First-principles data

r2SCAN+rVV10 predicts that the reaction O-[C3H9Si]* + Y(MeCp)3 → O-Y(MeCp)2* + [C3H9Si]MeCp (Y(MeCp)3 = tris(methylcyclopentadienyl)yttrium) at a full inhibitor layer of (dimethylamino)trimethylsilane (bound by SiMe3(NMe2) + H* → SiC3H9* + C2H7N; 2.5 per nm²) on amorphous HfO2 surface bearing 6.7 OH groups per nm² (A = 1.19 nm² per cell) (remark: not checked against measurements; from a constrained structure, not a true saddle; one patch of a glass that a learned potential made) has an E_TS relative to the separated reactants of 2.99 eV and a reaction barrier from the adsorbed state of 3.89 eV.